Calculated properties

compound  system  method  remark  result
clean tungsten (110) surface  reaction MoCl5 → MoCl5* (between the inhibitors) at a full inhibitor layer of ethanol (bound by EtOH → C2H5O* + ½ H2; 6.7 per nm²), less one molecule per cell,, 1.48 nm² supercell, gas pressure 10 Pa  transition-state theory on r2SCAN+rVV10  not checked against measurements; each molecule is taken to wait as the bound ion; from a constrained structure, not a true saddle; the inhibitors move aside, over an unknown barrier; the reference layer relaxed to a lower form; the top may be a constrained point on the way into the layer; with estimated vibrations  log10 of the rate constant of the reverse reaction in s⁻¹ at 400 °C -8.2; log10 of the probability of reaction per gas-surface collision at 400 °C 0.0
bare TiN(100) surface  reaction HfCl4 → HfCl3* + Cl* at a full inhibitor layer of acetylacetone (enol) (bound by Hacac → C5H7O2* + ½ H2; 3.4 per nm²), less one molecule per cell,, 1.78 nm² supercell, gas pressure 10 Pa  transition-state theory on rev-vdW-DF2//r2SCAN+rVV10  not checked against measurements; from a constrained structure, not a true saddle; the rate leaves out the wait in a deeper state, so may be far too fast; the top may be a constrained point on the way into the layer; with estimated vibrations  log10 of the rate constant of the reverse reaction in s⁻¹ at 250 °C -3.2; log10 of the probability of reaction per gas-surface collision at 250 °C 0.0